compound; symmetry; case; functional; remark; result
Zr₂PdGa; #123; -; SevenNet-l3i5 (machine-learned potential); doubtful: it relaxed to a cell whose proportions differ from the given one's by over 8%; "C44 31.31 GPa; ν (Hill average) 0.428"
EuIrAl₄Si₂; #123; -; PBEsol+SOC; -; "DOS within ~0.4 eV of E_F 0.592 states/eV per atom; maximum site-projected spin moment 6.455 μB; maximum absolute site-resolved orbital moment m_orb 0.271 μB"
HgZnS2; -; (11-20) film, about 8 Å thick (on the ordered crystal's own axes), with Te for the outermost S; HSEsol; -; valence band maximum below the vacuum level 6.0 eV
TlInAs₂P₄Se₁₂; #1; -; HSE; -; "ρ 4.405 g/cm3; average nearest-neighbour interatomic distance 2.307 Å; a 6.846 Å; length of lattice vector b 8.278 Å; lattice constant c 10.27 Å; mean bond length at the Tl site for 12-fold coordination 3.701 Å"
Sn2GeSi; P-3m1; (10-10) surface, 14.6 Å film, hydrogen-capped; r²SCAN; -; "DOS within ~0.2 eV of E_F 0.039 states/eV per atom; surface formation energy with respect to the bulk and H₂ molecules 0.035 J/m^2"
CdCN2; R-3m; Se substituting for Cd, 1 in 8; vdW-DF-cx; -; "computed largest E_g near the Fermi energy 1.859 eV; computed HOMO-LUMO gap 1.859 eV"
RuIn₂; #123; -; r2SCAN+D3(BJ); -; DOS within ~0.4 eV of E_F 0.437 states/eV per atom
YMn2GeSi; I4mm; (100) surface, 5.8 Å film; MACE-MPA-0 (machine-learned potential); -; surface energy per unit area 1.7 J/m^2